Simulation summary

When orthorhombic ordered WGe₀.₅Si₁.₅ [Cmmm] is calculated with SevenNet-0 (machine-learned potential), the formation energy from the elements is -0.29 eV/atom.

We ran r²SCAN on rhombohedral Au₅As [R32] (remark: doubtful: it includes the strain energy of another functional's geometry) and found that its formation energy from the elements is 0.14 eV/atom.

We ran rev-vdW-DF2 on monoclinic MoSeTe [Pm] and found that its formation energy from the elements is -0.45 eV/atom.

When TiO2 (rutile, P42/mnm) is measured, the formation enthalpy is -218 kcal/mol. We ran PBE on trigonal TiO₂ [P3₂21] and found that its formation energy from the elements is -3.02 eV/atom.

When rhombohedral Li₃SbS₃ [R3c] is calculated with r²SCAN+D4 (remark: doubtful: it includes the strain energy of another functional's geometry), the formation energy from the elements is -1.14 eV/atom.

When HfPd2NiSi4 [Pm] is calculated with LAK (remark: doubtful: it includes the strain energy of another functional's geometry), the formation energy from the elements is -0.21 eV/atom.

We ran MACE-MPA-0 (machine-learned potential) on monoclinic Zr₂HfSiO₈ [Pm] and found that its formation energy from the elements is -3.25 eV/atom.

When orthorhombic perovskite NbRbO₃ is calculated with SevenNet-l3i5 (machine-learned potential), the formation energy from the elements is -2.37 eV/atom.

We ran SevenNet-l3i5 (machine-learned potential) on monoclinic SnGe₄Si [C2] and found that its formation energy from the elements is 0.18 eV/atom.

Experimentally, GaAs (F-43m) has a formation enthalpy of -71 kJ/mol (298 K). When rock salt GaAs [Fm-3m] is calculated with PBE, the formation energy from the elements is -0.04 eV/atom.

When orthorhombic Zr₂Sr₂OSe₅ [Amm2] is calculated with PBE, the formation energy from the elements is -1.74 eV/atom.

We ran PBE on tetragonal MnErBC [P4₁] and found that its formation energy from the elements is -0.22 eV/atom.

When tetragonal NiPtGe [I-4m2] is calculated with LDA (remark: doubtful: it includes the strain energy of another functional's geometry), the formation energy from the elements is -0.30 eV/atom.

We ran r²SCAN+D4 on rhombohedral ordered In₀.₅Al₀.₅Bi [R-3m] (remark: doubtful: it includes the strain energy of another functional's geometry) and found that its formation energy from the elements is 0.13 eV/atom.

When cubic ZnGa₃ [Pm-3m] is calculated with AM05, the formation energy from the elements is 0.03 eV/atom.

When TeSe [P1] (P1 order with 33% unlike pairs) is calculated with r²SCAN+D3(BJ) (remark: doubtful: it includes the strain energy of another functional's geometry), the formation energy from the elements is 0.03 eV/atom.